Calculated properties

Ba6 Ni5 O15 (space group R32), point defect Pt_Ni (site 2 of 3), 1 in 5
functional: r2SCAN
substitution energy: 0.7 eV

Ga3 In1 Se1 Te3 (space group P3m1), point defect Hg_Ga (site 1 of 3), 1 in 12
functional: LDA
remark: doubtful
total spin magnetic moment of the cell: 0.382 μB
highest spin magnetic moment among all atomic sites: 0.014 μB

MgCdZn6S8 (space group P-42m), Bi substituting for Zn (site 1 of 3), 1 in 12
functional: PBEsol
remark: doubtful: the moment doesn't fit the electron count, so bands are partly filled on this k-mesh
total spin magnetic moment of the cell: 0.881 μB
highest spin magnetic moment among all atomic sites: 0.195 μB

Au2 Sn1 Sr1 Zn1 (space group I-4m2), point defect V_Zn×, 25-atom cell, from the pure elements
functional: PET-MAD-S 1.6 (machine-learned potential)
defect formation enthalpy ΔH_f: 0.5 eV

Mo3 Nb2 Ti1 (space group Cmm2)
functional: r2SCAN
density of states N(E) averaged over approximately E_F ± 0.4 eV: 0.920 states/eV per atom

Cs2 Na1 O4 V1 (space group P21/m), point defect Vac_Cs× (7-fold site), 32-atom cell, from the pure elements
functional: PBEsol
remark: doubtful
defect formation enthalpy ΔH_f: 4.4 eV

Cd3 S3 Te1 Zn1 (space group Cm), (010) facet, 8.3 Å film
functional: r2SCAN
surface energy γ: 0.3 J/m2

Nb2 P4 Ta1 W1 (space group Pmm2), point defect N_i×, 32-atom cell, from the pure elements
functional: HSE06
remark: doubtful: it includes the strain energy of another functional's geometry
defect formation enthalpy ΔH_f: 1.8 eV

ordered In1.5Ga1.5Se4 (space group R-3m), point defect Ga_Se× (next to 2 Ga and 2 In), 28-atom cell, from the pure elements
functional: MACE-MPA-0 (machine-learned potential)
defect formation enthalpy ΔH_f: 1.1 eV

Cs2 Li2 Se4 Ti1 (space group C222)
functional: MACE-MPA-0 (machine-learned potential)
elastic-constant Debye temperature T_D: 177.6 K

Al2 Mo7 Nb5 Pt2 (space group Pm), point defect V_Al× (next to 7 Mo and 5 Nb), 32-atom cell
functional: r2SCAN
density of states N(E) averaged over approximately E_F ± 0.4 eV: 0.924 states/eV per atom

UAu2Sn (space group R-3m)
functional: SOGGA
density of states N(E) averaged over approximately E_F ± 0.4 eV: 1.696 states/eV per atom
highest spin magnetic moment among all atomic sites: 2.090 μB

La4 Mn1 O1 S6 (space group P63mc), point defect V_S× (3-fold site), 24-atom cell
functional: LAK
remark: not the ground state
total spin magnetic moment of the cell: 10 μB
highest spin magnetic moment among all atomic sites: 4.377 μB

Pt5GaAs (space group P4/mmm), neutral Ga-on-As antisite, 28-atom cell, from the pure elements
functional: HSE06
remark: doubtful: it includes the strain energy of another functional's geometry
defect formation enthalpy ΔH_f: -0.3 eV

S4 Se3 Si1 Y8 (space group R-3m), point defect V_S× (site 2 of 2), 32-atom cell
functional: HSE06
density of states N(E) averaged over approximately E_F ± 0.4 eV: 0.347 states/eV per atom

Ba9 In4 (space group I4/m)
functional: PBEsol
E_f: -0.3 eV/atom

Br2 Cl1 Y1 (space group C2/m), 2D sheet, 3 layers
functional: rVV10
ionisation energy: 7.4 eV

Cd4 Mg2 S5 Se1 (space group Cm), point defect Mg_i×, 36-atom cell
functional: PBEsol
remark: doubtful
total spin magnetic moment of the cell: 0.241 μB
highest spin magnetic moment among all atomic sites: 0.069 μB

ordered Mg0.5Cd0.5S (space group Pmc21), point defect Cd_Mg×, 32-atom cell, from the pure elements
functional: PET-OMAD-S (machine-learned potential)
defect formation enthalpy ΔH_f: 1.6 eV

MgIn7 (space group Fm-3m), neutral Mg-on-In antisite (next to 12 In), 32-atom cell
functional: PBEsol
remark: doubtful
density of states N(E) averaged over approximately E_F ± 0.4 eV: 0.494 states/eV per atom

Nb1 Pt1 (space group P4/mmm), point defect H_i×, 32-atom cell
functional: BEEF-vdW
density of states N(E) averaged over approximately E_F ± 0.4 eV: 0.625 states/eV per atom

Ba1 Co1 F6 (space group R-3m), point defect V_Ba×, 32-atom cell
functional: HSE06
remark: doubtful: the run may have ended in a false, metastable or unconverged electronic or spin state
computed maximum gap around the Fermi energy: 1.351 eV
computed occupied-unoccupied gap: 0.919 eV
total spin magnetic moment of the cell: 6 μB
highest spin magnetic moment among all atomic sites: 1.916 μB

Cu3Au-type Pd3Sn, point defect Bi_Pd, 1 in 24
functional: HSE06
computed occupied-unoccupied gap: 0.000 eV

ordered In4.5Ga0.5Sn (space group P4/mmm), point defect Sn_In× (site 2 of 4), 24-atom cell
functional: r2SCAN
average outward relaxation of the first-neighbor shell around the defect: 0.002 Å
maximum host-atom displacement: 0.016 Å

Hf3Nb4C2N5 (space group P1), O substituting for N (site 3 of 5), 1 in 10
functional: r2SCAN
substitution energy: -1.6 eV

Si3Ge4 (space group C2/m)
functional: PBEsol
cell volume per atom: 22 A^3/atom

Al1 Co1 Cu1 Ta1 (space group F-43m), (110) facet, 4.2 Å film
functional: HSE06
electron affinity: 4.5 eV

CaCoGa4 (space group Pmma), neutral Ca vacancy, 24-atom cell
functional: r2SCAN
average outward relaxation of the first-neighbor shell around the defect: -0.080 Å
maximum host-atom displacement: 0.110 Å

Au2 Nb1 (space group P6/mmm), point defect Na_Nb, 1 in 9
functional: PET-MAD-S 1.6 (machine-learned potential)
substitution energy: 0.5 eV

H1 K1 Pd1 (space group Cmcm), (100) facet, 13.6 Å film
functional: r2SCAN+SOC
remark: doubtful: it includes the strain energy of another functional's geometry
surface energy γ: 0.3 J/m2

Ag2 Ca1 Mg5 (space group Immm), (100) facet, 5.4 Å film
functional: rMS-RPBEl
remark: doubtful: it includes the strain energy of another functional's geometry
surface energy γ: 0.7 J/m2

Ba2 Li1 O6 Ru1 (space group Fm-3m), (110) facet, 11.3 Å film
functional: r2SCAN+D3(BJ)-ATM
density of states N(E) averaged over approximately E_F ± 0.2 eV: 0.397 states/eV per atom
degree of spin polarisation around E_F: 98.42 %
highest spin magnetic moment among all atomic sites: 0.787 μB